Li3N (P6/mmm), +2% biaxial strain in the (0001) plane by DFT (PBEsol) (remark: doubtful: two programs disagree under PBEsol) => frequency of the lowest Γ-point optical mode (negative values denote imaginary frequencies) -37.59 cm-1
V6TaMn (Cmmm) by DFT (r2SCAN) => mass density 8.321 g/cm^3, mean nearest-neighbour distance 2.556 Å, lattice parameter a 6.090 Å, lattice parameter b 11.93 Å, lattice parameter c 2.976 Å, mean distance between the tantalum site and the 8 closest atoms 2.667 Å